Computed values

With SevenNet-0+D3(BJ) (machine-learned potential), we obtain for Ga1 In3 S2 Se2 in P3m1, trigonal a c<sub>44</sub> of 7.35 GPa. With PET-OMat-S (machine-learned potential), we obtain for As1 Ga1 In1 N1 in P3m1, trigonal a c<sub>44</sub> of 26.56 GPa. With PET-OMat-S (machine-learned potential), we obtain for C4 Ge1 Si4 Sn1 in R3m, rhombohedral a c<sub>44</sub> of 76.35 GPa, a Poisson's ratio (Voigt–Reuss–Hill average) of 0.253 and a Vickers hardness H<sub>V</sub> from an empirical formula of 12.64 GPa. Calculations on Cd2STe in P3m1 with PBE yield a c<sub>44</sub> of 11.60 GPa, a Poisson's ratio (Voigt–Reuss–Hill average) of 0.351, a longitudinal sound speed in the polycrystalline material of 3.400 km s⁻¹, a transverse acoustic velocity v<sub>T</sub> in polycrystalline form of 1.630 km s⁻¹ and a Debye temperature Θ<sub>D</sub> from the average sound velocity of 173.9 K. Calculations on Al8 As1 P6 Sb1 in R3m, rhombohedral with PET-OMAD-S (machine-learned potential) yield a c<sub>44</sub> of 32.24 GPa and a maximum phonon frequency at Γ (simulation cell) of 456.8 cm⁻¹. With r2SCAN, we obtain for Al1 Ga1 O3 in R3c, rhombohedral a c<sub>44</sub> of 116.3 GPa, a Poisson's ratio (Voigt–Reuss–Hill average) of 0.270, a longitudinal sound speed in the polycrystalline material of 8.896 km s⁻¹, a transverse acoustic velocity v<sub>T</sub> in polycrystalline form of 4.992 km s⁻¹ and a Debye temperature Θ<sub>D</sub> from the average sound velocity of 794.0 K. With MACE-MPA-0 (machine-learned potential), we obtain for Ba2 O9 Sn3 Sr1 in P-3m1, trigonal a c<sub>44</sub> of 84.07 GPa and a maximum phonon frequency at Γ (simulation cell) of 710.2 cm⁻¹. With SevenNet-0 (machine-learned potential), we obtain for Bi4 Se1 Te2 in R-3m, rhombohedral a c<sub>44</sub> of 6.30 GPa, a Poisson's ratio (Voigt–Reuss–Hill average) of 0.358, a longitudinal sound speed in the polycrystalline material of 2.091 km s⁻¹, a transverse acoustic velocity v<sub>T</sub> in polycrystalline form of 0.983 km s⁻¹ and a Debye temperature Θ<sub>D</sub> from the average sound velocity of 101.0 K. With SevenNet-l3i5 (machine-learned potential), we obtain for As1 S3 Sb1 Y4 in P-6m2, hexagonal a c<sub>44</sub> of 26.55 GPa, a maximum phonon frequency at Γ (simulation cell) of 324.4 cm⁻¹, an alloy formation enthalpy from the P-6m2 parent compounds Y<sub>4</sub>As<sub>2</sub>S<sub>3</sub> and Y<sub>4</sub>Sb<sub>2</sub>S<sub>3</sub> of 33.10 meV atom⁻¹, a Poisson's ratio (Voigt–Reuss–Hill average) of 0.361, a longitudinal sound speed in the polycrystalline material of 4.351 km s⁻¹ and a transverse acoustic velocity v<sub>T</sub> in polycrystalline form of 2.027 km s⁻¹. Calculations on Mo1 N2 Ti1 in P-6m2, hexagonal with PET-MAD-S 1.6 (machine-learned potential) yield a c<sub>44</sub> of 168.7 GPa. Calculations on I3 P1 in R-3, rhombohedral with PET-OMAD-S+D3(BJ) (machine-learned potential) yield a c<sub>44</sub> of 12.15 GPa and a Poisson's ratio (Voigt–Reuss–Hill average) of 0.215. Calculations on Al1 Co1 Fe1 Ni1 in P4mm, tetragonal with EAM (force field) yield a c<sub>44</sub> of 88.57 GPa and a Poisson's ratio (Voigt–Reuss–Hill average) of 0.317. With PET-OMat-S (machine-learned potential), we obtain for Ge1 Si1 W1 in I4mm, tetragonal a c<sub>44</sub> of 142.2 GPa. With MACE-MPA-0 (machine-learned potential), we obtain for Mn1 W3 in R-3m, rhombohedral a c<sub>44</sub> of 126.9 GPa, a Poisson's ratio (Voigt–Reuss–Hill average) of 0.305, a longitudinal sound speed in the polycrystalline material of 5.178 km s⁻¹, a transverse acoustic velocity v<sub>T</sub> in polycrystalline form of 2.744 km s⁻¹ and a Debye temperature Θ<sub>D</sub> from the average sound velocity of 368.4 K. Calculations on Sb1 Sc1 Se1 Te2 in R3m, rhombohedral with PET-OMAD-S+D3(BJ) (machine-learned potential) yield a c<sub>44</sub> of 42.63 GPa and a Poisson's ratio (Voigt–Reuss–Hill average) of 0.240. Calculations on O7 Pb2 Rb2 Sn2 in P-3, trigonal with MACE-MPA-0 (machine-learned potential) yield a c<sub>44</sub> of 8.40 GPa, a maximum phonon frequency at Γ (simulation cell) of 716.6 cm⁻¹, a Poisson's ratio (Voigt–Reuss–Hill average) of 0.317, a longitudinal sound speed in the polycrystalline material of 2.998 km s⁻¹, a transverse acoustic velocity v<sub>T</sub> in polycrystalline form of 1.553 km s⁻¹ and a Debye temperature Θ<sub>D</sub> from the average sound velocity of 182.3 K.